According to RPBE, a Mn_Al center in ruthenium monoaluminide (RuAl) (space group Pm-3m) has a local magnetic moment of the Mn defect atom along the cell's of 2.61 μB.